First-principles data

Mn2PbO4 [Ama2], transition: Néel; r2SCAN+U+rVV10 fit to orders, mean field; mean-field Néel temperature by the fit to orders 116 K
FeMn2Cl6 [P4_2/mnm], transition: Néel; r2SCAN+U fit to orders; mean-field Néel temperature by the fit to orders 122 K; Curie-Weiss temperature by the fit to orders -119 K; magnon bandwidth by the fit to orders 16 meV; magnon speed by the fit to orders 5.7 km/s
GdSr2KTe4 [I4/mmm], transition: Néel; r2SCAN+rVV10 fit to orders, mean field; mean-field Néel temperature by the fit to orders 21 K
Tl2NiMnCl6 [P4/mmm]; r2SCAN+U+rVV10 fit to orders, mean field; mean-field Néel temperature by the fit to orders 399 K
Fe4BaRaO8 [P312], transition: Néel; r2SCAN+U fit to orders, mean field; mean-field Néel temperature by the fit to orders 1388 K
CoRh2O4 [Fd-3m]; r2SCAN+U fit to orders, mean field; mean-field Néel temperature by the fit to orders 28 K
Ba3Ir2O9 [R-3m], transition: Néel; r2SCAN fit to orders, mean field; mean-field Néel temperature by the fit to orders 426 K
MoAcO3 [Pnma], transition: Néel; r2SCAN+U fit to orders, mean field; mean-field Néel temperature by the fit to orders 476 K
PdHgK2F6 [Fm-3m], transition: Néel; r2SCAN fit to orders; mean-field Néel temperature by the fit to orders 148 K; Curie-Weiss temperature by the fit to orders -380 K; magnon bandwidth by the fit to orders 71 meV; magnon speed by the fit to orders 47.4 km/s
AlV2S4 [I41md], transition: Néel; r2SCAN fit to orders, mean field; mean-field Néel temperature by the fit to orders 503 K
PdMnTl2F6 [P4/mmm]; r2SCAN+U fit to orders; mean-field Néel temperature by the fit to orders 1054 K
FeRb2O3 [Cmcm], transition: Néel; r2SCAN+U fit to orders; mean-field Néel temperature by the fit to orders 411 K; Curie-Weiss temperature by the fit to orders -415 K; magnon bandwidth by the fit to orders 53 meV; magnon speed by the fit to orders 21.5 km/s
MgMn3Te4 [Fdd2], transition: Néel; r2SCAN+rVV10 fit to orders; mean-field Néel temperature by the fit to orders 418 K; Curie-Weiss temperature by the fit to orders -559 K; magnon bandwidth by the fit to orders 50 meV; magnon speed by the fit to orders 23.4 km/s
BaMnZnP2 [P42/mmc], transition: Néel; r2SCAN fit to orders, mean field; mean-field Néel temperature by the fit to orders 1068 K
CoF3 [I4/mcm], transition: Néel; r2SCAN+U fit to orders, mean field; mean-field Néel temperature by the fit to orders 788 K
MnSnO4H [Cc], transition: Néel; r2SCAN+rVV10 fit to orders, mean field; mean-field Néel temperature by the fit to orders 53 K
Mn2LiCsAs2 [P4mm], transition: Néel; r2SCAN+rVV10 fit to orders, mean field; mean-field Néel temperature by the fit to orders 1525 K
CsFeTiO4 [P321], transition: Néel; r2SCAN+U fit to orders, mean field; mean-field Néel temperature by the fit to orders 1189 K
BaFe2O4 (barium monoferrite) [Ima2], transition: Néel; r2SCAN+U fit to orders; mean-field Néel temperature by the fit to orders 1286 K; Curie-Weiss temperature by the fit to orders -1331 K; magnon bandwidth by the fit to orders 132 meV; magnon speed by the fit to orders 36.6 km/s
CrMnLi2O4 [C2/c], transition: Néel; r2SCAN fit to orders; mean-field Néel temperature by the fit to orders 270 K; Curie-Weiss temperature by the fit to orders -288 K; magnon bandwidth by the fit to orders 44 meV; magnon speed by the fit to orders 11.6 km/s
Mn2OIBr [I4mm], transition: Néel; r2SCAN fit to orders; mean-field Néel temperature by the fit to orders 510 K; Curie-Weiss temperature by the fit to orders -838 K; magnon bandwidth by the fit to orders 57 meV; magnon speed by the fit to orders 14.8 km/s
NiFeO5P [C2/c], transition: Néel; r2SCAN+U fit to orders; mean-field Néel temperature by the fit to orders 361 K; Curie-Weiss temperature by the fit to orders -313 K; magnon bandwidth by the fit to orders 52 meV; magnon speed by the fit to orders 17.5 km/s
FeNiCs2O4 [C2], transition: Néel; r2SCAN+U fit to orders, mean field; mean-field Néel temperature by the fit to orders 1405 K
FeF4 (iron(IV) fluoride) [P2_1/c], transition: Néel; r2SCAN+U fit to orders; mean-field Néel temperature by the fit to orders 72 K; Curie-Weiss temperature by the fit to orders -106 K; magnon bandwidth by the fit to orders 9 meV; magnon speed by the fit to orders 2.9 km/s
MnSrP2 [Cmme], transition: Néel; r2SCAN fit to orders, mean field; mean-field Néel temperature by the fit to orders 1510 K
MnMgS2 [Pbcn], transition: Néel; r2SCAN fit to orders; mean-field Néel temperature by the fit to orders 365 K; Curie-Weiss temperature by the fit to orders -455 K; magnon bandwidth by the fit to orders 40 meV; magnon speed by the fit to orders 18.0 km/s
CsMnI3 [Pm-3m]; r2SCAN+rVV10 fit to orders, mean field; mean-field Néel temperature by the fit to orders 168 K
MnAgCl3 [Pm-3m]; r2SCAN+U+rVV10 fit to orders, mean field; mean-field Néel temperature by the fit to orders 241 K
VPS3 [Cmc21], transition: Néel; r2SCAN fit to orders, mean field; mean-field Néel temperature by the fit to orders 1029 K
Fe2GeS4 [I-42m], transition: Néel; r2SCAN fit to orders, mean field; mean-field Néel temperature by the fit to orders 979 K
Mo2TiMgO6 [Imm2], transition: Néel; r2SCAN+U fit to orders, mean field; mean-field Néel temperature by the fit to orders 119 K
BaNi2P2O8 [R-3], transition: Néel; r2SCAN fit to orders, mean field; mean-field Néel temperature by the fit to orders 35 K